Calculated properties

compound; symmetry; system; functional; remark; result
monoclinic HfO₂; P2₁/c; substitutional Si impurity at the Hf site neighboring a substitutional La impurity at the Hf site, charge 0, spin 1/2, about C1 symmetry, nucleus: Hf with 7 O at 2.01 to 2.27 Å, 2.14 Å from the atom with the most spin; DFT-HSE06; a lower, rearranged state exists; "net spin on the atom (in its Voronoi cell) -0.015 electrons; net s spin on the atom (in its PAW sphere) -0.001 electrons; net p spin on the atom (in its PAW sphere) -0.001 electrons; net d spin on the atom (in its PAW sphere) -0.014 electrons"
Ir(111) with a quarter monolayer of O adsorbed at fcc hollows in a (2×2) pattern; -; "Cl atom (bonded to Mo, and to Ir of the surface; one of 2 alike) of intact adsorbed MoCl5, adsorbed at a surface density of 0.98 × 10¹⁴ per cm²"; RPBE ΔSCF on r2SCAN+rVV10 geometries; "not checked against measurements; may be in another magnetic state; at best metastable, as a reacted form is lower; a bond of the surface opens"; core-level Cl 2p3/2 binding-energy shift (relative to Cl bonded to H in gaseous HCl, after adding the adsorbate-free surface's work function) -4.18 eV
β-ZrF₄(100) slab with one ZrF₄ unit added; -; reaction Zr(HCOO)* + 3 F* → ZrF3(HCOO)(g) at the added Zr atom (originally bonded to 6 F), 1.54 nm² supercell; ωB97M-V//r2SCAN+rVV10; not checked against measurements; desorption energy of the etch product 2.72 eV
solid V(C10H21O)3O (C10H21O has SMILES CC(C)(C)C(C)([O-])C(C)(C)C); -; molecular crystal, C2/c, Z = 4 (primitive cell), ordered model of the disordered structure; rev-vdW-DF2; -; "density 1.144 g/cm³; lattice constant along the unique axis 8.125 Å"